DFT results

| Formula | Space group | Case | Method | Remark | Result |
|---|---|---|---|---|---|
| Pd2In3 | P-3m1, No. 164 | uniaxially strained by -1.2% along [0001] | GGA-PBEsol | doubtful: the k-mesh, or the interpolation on it, may be too coarse; without LO-TO splitting | top zone-centre optical mode 191 cm-1 |
| Hf2RuZn | P4/mmm, No. 123 | - | r²SCAN+SOC | - | mean density of states in a window of roughly ±0.4 eV centred on E_F 0.393 states/eV per atom |
| ScAl5N6 | P3m1, No. 156 | ε_biax = +1.5% in the (0001) plane | GGA-PBEsol | without LO-TO splitting | top zone-centre optical mode 815 cm-1 |
| W3VCN | Imm2, No. 44 | ε_biax = -3% in the (010) plane | GGA-PBEsol | - | volume per atom 11 Å³ per atom |
| SrAg2AlGe | Imm2 | - | GGA-PBEsol | - | θ_D^el 251.2 K |
| LuOF | Pnma, No. 62 | - | LMBJ | - | calculated band gap 8.0 eV |
| CsVP2 | Fd-3m, No. 227 | - | r²SCAN+D3(BJ)-ATM+SOC | - | mean density of states in a window of roughly ±0.2 eV centred on E_F 0.424 states/eV per atom |
| Lu2AlGaN4 | C2/m, No. 12 | in the unit cell of Sc2AlGaN4 | HSE | - | calculated direct band gap 2.606 eV |
| VIr2Rh | P4/mmm, No. 123 | ε_biax = -1% in the (110) plane | HSE | - | mean density of states in a window of roughly ±0.2 eV centred on E_F 0.332 states/eV per atom; mean carrier speed at the Fermi energy 6.789 10⁵ m/s; E(ε) − E(0) 6.396 meV atom⁻¹; mean in-plane stress (negative in compression) -7.813 GPa |
| IrCuAl6 | P4/mmm, No. 123 | - | r²SCAN | - | resistivity ρ at 300 K 12 μΩ cm |
| CaCu2P | I-4m2 | - | GGA-PBEsol | - | volume per atom 18 Å³ per atom |
| NaLiH4O2BrI | Pm, No. 6 | at a pressure of 2 GPa | PBEsol+D3(BJ) | - | calculated band gap 4.2 eV |
| NiPtH6 | R-3, No. 148 | - | HSE | without LO-TO splitting | top zone-centre optical mode 2124 cm-1 |
| Sc2HfN3 | Immm, No. 71 | - | r²SCAN | - | ΔH_f -2.2 eV per atom |
| Ca2Cu3 | P-3m1, No. 164 | - | HSE | - | mean density of states in a window of roughly ±0.2 eV centred on E_F 0.423 states/eV per atom |
| CuAgHgSiSeTe3 | P1, No. 1 | in the unit cell of NaAgHgSiSeTe3 | GGA-PBEsol | - | lowest optical-branch frequency at the BZ center (negative for an imaginary mode) 28.28 cm-1 |